Calculated properties

According to DFT (r2SCAN), Se on O's site in α-quartz SiO2 [P3221] (net spin 2 μB at charge +2 and 1 μB at charge +1, in a metastable form at charge +1) (remark: the spin is unsure; the carrier changes its orbital on the way; such barriers missed their lab check, and real ones can be far lower) has a classical capture barrier from the configuration-coordinate curves (hole capture at charge +1) of 0.01 eV and a Marcus capture barrier (hole capture at charge +1) of 0.01 eV. At the rev-vdW-DF2//r2SCAN+rVV10 level, the etch step (*C)3SiH + H2O(g) → (*C)3Si(OH) + H2(g) (H2O replacing H) on 4H-SiC(0001), with one H on each top Si atom (0.98 nm² cell) (remark: r2SCAN+rVV10 missed its lab check on barriers; on the hexagonally stacked one of this polytype's two terraces) shows an activation barrier (from the adsorbed state) of 1.60 eV, a transition-state energy (relative to the separated reactants) of 1.50 eV and a reverse barrier (from the adsorbed products) of 2.43 eV. According to DFT (r2SCAN), an In atom (bonded to 5 O; 2.59 Å from the defect) at interstitial H (charge +1; as a hydroxyl; nearest metals In at 2.4 Å, In at 2.6 Å, Ga at 2.6 Å, Ga at 2.6 Å and Zn at 2.7 Å) in amorphous In-Ga-Zn-O (In:Ga:Zn = 3:2:1) (remark: not checked against measurements; a learned potential made the glass; without the cell's charged background, about 0.2 eV higher per unit of positive charge; with the core hole its sign may differ) has an initial-state In 1s binding-energy shift (relative to its element's mean in the defect-free film) of -0.01 eV and an initial-state In 1s binding-energy shift (relative to the same atom without the defect) of 0.25 eV. At the RPBE ΔSCF on r2SCAN+rVV10 geometries level, an N atom (bonded to 2 H and C, and to Ti of the surface) of intact adsorbed aniline on pristine TiN (100) facet (0.86 nm⁻² coverage) (remark: not checked against measurements) shows a core-level N 1s binding-energy shift (relative to N bonded to 2 H and C in gaseous aniline, after adding the adsorbate-free surface's work function) of -1.48 eV. At the DFT (r2SCAN) level, La on Si's site paired with one Si vacancy in lanthanum disilicide [I41/amd] (remark: this method missed its lab check on diffusion in compounds; uses lower magnetic states in which it wasn't relaxed) shows an effective formation energy (stoichiometric crystal at 300 °C) of 4.48 eV. According to r2SCAN+rVV10, the reaction Hf(OtBu)4 → C16H35HfO4* + H* (by C-H scission; Hf(OtBu)4 = tetrakis(tert-butoxo)hafnium) at a full inhibitor layer of pyridine (bound by pyridine → pyridine*; 2.5 per nm²), less one molecule per cell, on bare Ru(0001) (1.57 nm² cell) has a Bader charge of the reacting Ru atom at the transition state of 0.08 e, a Bader charge of the reacting C atom at the transition state of -0.17 e and a Bader charge of the reacting H atom at the transition state of -0.04 e. At the PBEsol on r2SCAN+rVV10 geometries level, a short-circuited WN(0001)/ZrO2(111)/WN(0001) capacitor with a polar Pca2_1 film and W-terminated electrodes (6 cation layers thick, NiAs-type WN strained to match the film, abrupt interfaces, single domain, polarization referenced to cubic fluorite) (remark: the same calculation in r2SCAN+rVV10 missed its lab check; includes any change in the interface's bonding) shows a change in the electron barrier on polarization switching (pointing away from the electrode minus toward it) of -0.54 eV. At the r2SCAN+rVV10//rev-vdW-DF2 level, the step Sc(CH3C(O)CHC(CH2)O)* → Sc* + CH3C(O)CHC(CH2)O* on the Al/Sc-terminated Al3Sc(111) surface (remark: the same calculation in rev-vdW-DF2 missed its lab check; the saddle has no imaginary mode on a rigid slab; DFT didn't follow the whole path) shows an activation barrier from the adsorbed reactant of 2.03 eV. At the HSE06 on r2SCAN geometries level, an O atom (bonded to 1 In, 2 Ga and 1 Zn; to 1 In and 2 Ga without the defect; 3.13 Å from the defect) at interstitial H (charge +1; as a hydroxyl; nearest metals Ga at 2.2 Å, Zn at 2.3 Å, Zn at 2.4 Å, In at 3.1 Å and Ga at 3.1 Å) in InGaZnO4 (amorphous, low density, 4.75 g/cm³) (remark: such values missed their lab check; a learned potential made the glass; includes a lasting rearrangement of the glass) shows a quadrupole coupling C_Q of ¹⁷O of -3.56 MHz. According to r2SCAN+rVV10//rev-vdW-DF2, Mo(NH)Cl* decomposition to Mo(NH)* + Cl* over Mo/N-terminated β-Mo2N(001) (remark: this method puts whole depositions too far uphill; the program warned about an electronic state) has a reaction energy (each species adsorbed separately) of 0.95 eV. At the LAK on r2SCAN geometries level, an O atom (bonded to 2 Ga and 1 Zn; 3.08 Å from the defect) at an O vacancy holding one H (charge -1; as H on metal; the missing O was bonded to 3 Ga; nearest metals Ga at 1.6 Å, Ga at 1.8 Å, Ga at 2.1 Å, Ga at 3.4 Å and Ga at 3.6 Å) in amorphous In-Ga-Zn-O (In:Ga:Zn = 1:3:2) (remark: such values missed their lab check; a learned potential made the glass; metals trap two of the electrons, and in HSE06 such forms are almost never as stable as charge +1) shows a quadrupole coupling C_Q of ¹⁷O of 5.70 MHz. At the RPBE//r2SCAN+rVV10 level, H adsorbed on clean Ir(100), coverage 10.2 nm⁻² (A = 1.18 nm² per surface cell) (remark: r2SCAN+rVV10 missed its lab check on level shifts) shows a work function of 5.35 eV and a change in work function from the unmodified surface of -0.05 eV.